compound & symmetry & case & method & remark & result & experiment \\
\hline
orthorhombic Ti$_5$Nb & Pmmm & - & DFT-LDA & - & theoretical E$_g$ 0.00 eV & - \\
monoclinic TiPtS$_2$Se$_2$ & P2/m & using the SnPtS$_2$Se$_2$ cell parameters & rev-vdW-DF2 & - & bulk modulus B 22 GPa & - \\
GePb4C5 & R3m & - & rev-vdW-DF2 & - & density 9.468 g/cm^3; nearest-neighbor distance averaged over all atoms 2.188 angstrom; lattice parameter along the a axis 2.964 angstrom; unit-cell edge length c 66.48 angstrom; d$_{avg}$ (Pb site to first-shell neighbours) 3.031 angstrom & - \\
hexagonal BP (boron phosphide) & P6$_3$/mmc & - & rev-vdW-DF2 & doubtful & elastic stiffness coefficient c$_{44}$ 8.74 GPa; ν$_H$ 0.220 & BP (F-43m): Poisson's ratio = 0.19 \\